Calculated properties

Calculations on ZrPt2Ni (I4/mmm) with BEEF-vdW yield a N(E) within ~0.4 eV of E_F of 0.750 states/eV per atom.
With PET-OMat-S (machine-learned potential), we obtain for Rh4Cu3Ag2 (Imm2) a volume per atom of 14.2 A^3/atom.
Calculations on InSe (C2/m, monoclinic) (biaxial ε_∥ = -1.5%, (100) plane) with rVV10 (remark: doubtful: it relaxed to a cell whose proportions differ from the given one's by over 8%) yield a reciprocal of the direction-averaged inverse hole effective mass of 0.243 m_0, an energy relative to the unstrained structure of 2.091 meV per atom and a mean biaxial stress (tension positive) of -0.822 GPa. Experimentally, unstrained InSe (hexagonal) has a hole mass of 0.5 m_e (in the basal plane).
With PBEsol+SOC, we obtain for NpIr2 (Fd-3m) a net magnetic moment μ of 0.88 μB/atom.
Calculations on Mo₂CaO₄ (I4₁/amd, tetragonal) with r²SCAN yield a formation enthalpy of -2.23 eV atom⁻¹.
With GGA-PBEsol, we obtain for OsCoBa₂O₆ (Fm3̄m, cubic) a formation enthalpy of -1.90 eV atom⁻¹.
Calculations on Au4In (I4/m) with HSE (remark: without LO-TO splitting) yield a highest-frequency Γ mode without LO–TO splitting of 126 cm-1.
With r²SCAN, we obtain for Ga₂Sc₃Na₃N₆ (P6̄, hexagonal) a cell length a of 6.903 Å, a lattice parameter c of 4.525 Å, a mass density of 3.800 g/cm^3, a mean nearest-neighbour distance of 2.017 Å, a minimum first-shell distance around Ga of 1.864 Å and a longest Ga–neighbour distance in the first coordination sphere of 1.908 Å.
With r²SCAN, we obtain for Si₃Ru₂C₂N₃ (R3m, rhombohedral) (under 16 GPa pressure) a N(E) within ~0.2 eV of E_F of 0.360 states/eV per atom.
With GFN1-xTB (tight binding), we obtain for WSSe (P6̄m2, hexagonal) (remark: doubtful: it relaxed to a cell whose proportions differ from the given one's by over 8%) a volume per atom of 17.9 A^3/atom.
Calculations on HfMo2SnS8 (P2/m) (at 4 GPa) with LDA yield a N(E) within ~0.4 eV of E_F of 0.324 states/eV per atom.
With HSE06+D3(BJ), we obtain for Ta₂PtTe₆ (C2/m, monoclinic) (remark: doubtful: it includes the strain energy of another functional's geometry) a formation enthalpy of -0.41 eV atom⁻¹.
Calculations on C18H8N4Te2 (C2/m) (-2% biaxial strain in the (001) plane) with HSE06+D3(BJ) yield a volume per atom of 10.5 A^3/atom.
Calculations on GaAg₅As (P4/mmm, tetragonal) with WC yield a N(E) within ~0.2 eV of E_F of 0.319 states/eV per atom.
With GW (G₀W₀@r²SCAN), we obtain for C₁₀H₁₀O₄Te₂ (P1̄, triclinic) (under 1 GPa pressure) a calculated lowest direct bandgap of 4.904 eV.
Calculations on InAg₂BaSe₄ (I4̄2m, tetragonal) with r²SCAN+SOC yield a N(E) within ~0.2 eV of E_F of 0.333 states/eV per atom.
With r²SCAN+D3(BJ), we obtain for SnTeS4 (P1) a total energy with respect to the C2/m-ordered phase of -5.127 meV per atom.
Calculations on C₄H₆O₂ (P2₁/c, monoclinic) (under 3 GPa pressure) with HSE06+D3 yield a calculated lowest direct bandgap of 6.738 eV and a reciprocal of the direction-averaged inverse hole effective mass of 3.381 m_0.
Calculations on LiCsSe (Cmcm, orthorhombic) with GGA-PBEsol (remark: without LO-TO splitting) yield a highest-frequency Γ mode without LO–TO splitting of 613 cm-1.
Calculations on TaZrTiSe₆ (P3m1, trigonal) (biaxial ε_∥ = -3%, (0001) plane) with r²SCAN+rVV10 yield a volume per atom of 22.1 A^3/atom.
Calculations on Lu₅Se₄O (I4/mmm, tetragonal) with r²SCAN yield a volume per atom of 20.7 A^3/atom.
With PET-OMAD-S (machine-learned potential), we obtain for CuLaSnAsP (Cm, monoclinic) a wavenumber of the lowest-lying optical phonon at the Brillouin zone centre (negative if imaginary) of -42.60 cm-1.
Calculations on ZnCd₂S₂Se (P3m1, trigonal) (under 6 GPa pressure) with PET-MAD-S 1.6 (machine-learned potential) yield a volume per atom of 22.4 A^3/atom.
With r²SCAN, we obtain for VMg₂Sb₃ (Cmc2₁, orthorhombic) (in the unit cell of Mg₂PSb₃) a net magnetic moment μ of 0.37 μB/atom.